Computed values

* Bi2Se3 on WSeS: HSE06 with r2SCAN's spin-orbit shift computed lower sheet's gap 1.90 eV, computed upper sheet's gap 0.915 eV
* 1L-LaOI/1L-BiITe: HSE06 with r2SCAN's spin-orbit shift computed lower sheet's gap 1.17 eV, computed upper sheet's gap 4.50 eV
* 1L-MoSTe/1L-MoSi2N4: HSE06 with r2SCAN's spin-orbit shift computed lower sheet's gap 2.40 eV, computed upper sheet's gap 1.49 eV
* 1L-BiOCl/1L-HfS3: HSE06 with r2SCAN's spin-orbit shift computed lower sheet's gap 1.94 eV, computed upper sheet's gap 3.51 eV
* 1L-WSeTe/1L-MoS2: HSE06 with r2SCAN's spin-orbit shift computed lower sheet's gap 2.07 eV, computed upper sheet's gap 1.49 eV
* 1L-CdCl2/1L-MoS2: HSE06 with r2SCAN's spin-orbit shift computed lower sheet's gap 2.07 eV, computed upper sheet's gap 5.39 eV
* WSSe on PtSTe: HSE06 with r2SCAN's spin-orbit shift computed lower sheet's gap 1.23 eV, computed upper sheet's gap 1.90 eV
* 1L-MgI2/1L-ZrSeS: HSE06 with r2SCAN's spin-orbit shift computed lower sheet's gap 1.38 eV, computed upper sheet's gap 4.25 eV
* MoSeTe on PtTeS: HSE06 with r2SCAN's spin-orbit shift (remark: unreliable, as it has next to no gap) computed lower sheet's gap 1.23 eV, computed upper sheet's gap 1.59 eV
* HfSSe on HfS2: HSE06 with r2SCAN's spin-orbit shift computed lower sheet's gap 2.01 eV, computed upper sheet's gap 1.41 eV
* 1L-MoSSe/1L-HfS2: HSE06 with r2SCAN's spin-orbit shift computed lower sheet's gap 2.01 eV, computed upper sheet's gap 1.94 eV
* 1L-WSSe/1L-BiTeI: HSE06 with r2SCAN's spin-orbit shift computed lower sheet's gap 1.17 eV, computed upper sheet's gap 1.90 eV
* 1L-MoSSe/1L-PtSe2: HSE06 with r2SCAN's spin-orbit shift computed lower sheet's gap 1.74 eV, computed upper sheet's gap 1.94 eV
* 1L-SnS2/1L-SnSb2Te4: HSE06 with r2SCAN's spin-orbit shift (remark: unreliable, as it has next to no gap) computed lower sheet's gap 0.585 eV, computed upper sheet's gap 2.46 eV
* CF on PtTe2: HSE06 with r2SCAN's spin-orbit shift computed lower sheet's gap 0.646 eV, computed upper sheet's gap 4.91 eV
* 1L-BiTeBr/1L-CdPSe3: HSE06 with r2SCAN's spin-orbit shift computed lower sheet's gap 2.37 eV, computed upper sheet's gap 1.41 eV
* CF on WTeS: HSE06 with r2SCAN's spin-orbit shift computed lower sheet's gap 1.65 eV, computed upper sheet's gap 4.91 eV
* 1L-WSi2N4/1L-CdPSe3: HSE06 with r2SCAN's spin-orbit shift computed lower sheet's gap 2.37 eV, computed upper sheet's gap 2.73 eV
* 1L-Mg(OH)2/1L-WS2: HSE06 with r2SCAN's spin-orbit shift computed lower sheet's gap 2.04 eV, computed upper sheet's gap 4.69 eV
* 1L-MgPSe3/1L-phosphorene: HSE06 with r2SCAN's spin-orbit shift computed lower sheet's gap 1.55 eV, computed upper sheet's gap 3.04 eV
* 1L-PtSTe/1L-HfS3: HSE06 with r2SCAN's spin-orbit shift computed lower sheet's gap 1.94 eV, computed upper sheet's gap 1.23 eV
* SnSe2 on HgI2: HSE06 with r2SCAN's spin-orbit shift computed lower sheet's gap 2.56 eV, computed upper sheet's gap 1.45 eV
* 1L-ZrSe2/1L-MoTe2: HSE06 with r2SCAN's spin-orbit shift computed lower sheet's gap 1.37 eV, computed upper sheet's gap 1.08 eV
* 1L-BN/1L-WSSe: HSE06 with r2SCAN's spin-orbit shift computed lower sheet's gap 1.90 eV, computed upper sheet's gap 5.65 eV
* 1L-AlOCl/1L-Mo0.5W0.5S2: HSE06 with r2SCAN's spin-orbit shift computed lower sheet's gap 2.05 eV, computed upper sheet's gap 7.51 eV
* 1L-Bi2Te3/1L-InSe: HSE06 with r2SCAN's spin-orbit shift computed lower sheet's gap 2.39 eV
* 1L-PtSSe/1L-phosphorene: HSE06 with r2SCAN's spin-orbit shift computed lower sheet's gap 1.55 eV, computed upper sheet's gap 2.11 eV
* BN on HfSe2: HSE06 with r2SCAN's spin-orbit shift computed lower sheet's gap 1.13 eV, computed upper sheet's gap 5.65 eV
* 1L-Mo0.25W0.75S2/1L-PtSe2: HSE06 with r2SCAN's spin-orbit shift computed lower sheet's gap 1.74 eV, computed upper sheet's gap 2.05 eV
* 1L-BiOBr/1L-ZrSeS: HSE06 with r2SCAN's spin-orbit shift computed lower sheet's gap 1.38 eV, computed upper sheet's gap 3.08 eV
* Mo0.5W0.5Se2 on HfSe2: HSE06 with r2SCAN's spin-orbit shift computed lower sheet's gap 1.13 eV, computed upper sheet's gap 1.76 eV
* 1L-GaTe/1L-WSeS: HSE06 with r2SCAN's spin-orbit shift computed lower sheet's gap 1.90 eV, computed upper sheet's gap 2.11 eV